| compound | symmetry | method | formation energy from the elements [eV atom⁻¹] |
|---|---|---|---|
| HgTl2SnI4 | C2/m | r2SCAN+SOC | -0.63 |